Computed values

- Al9Ni3Y2 in No. 63: r²SCAN Drude plasma frequency 2.11 eV, square root of the mean-square Fermi velocity 2.30 ×10⁵ m/s, resistivity–mean free path product (ρλ) 28.0 ×10⁻¹⁶ Ω m², smallest principal plasma frequency 1.84 eV, highest plasma frequency ωp in any direction 2.48 eV, ρλ product along the best axis 21.2 ×10⁻¹⁶ Ω m²